First-principles data

| crystal | symmetry | functional | elastic constant C33 [GPa] | elastic constant C44 [GPa] | Drude plasma energy (mean over directions) [eV] | Drude plasma energy (in the basal plane) [eV] | Drude plasma energy (along c) [eV] | resistivity times mean free path, ρλ (mean over directions) [10⁻¹⁶ Ω m²] |
|---|---|---|---|---|---|---|---|---|
| tetragonal Ti$_4$Zr | I4/m, no. 87 | DFT (PBEsol) | 131.6 | 59.68 | 3.600 | 3.648 | 3.502 | 11.10 |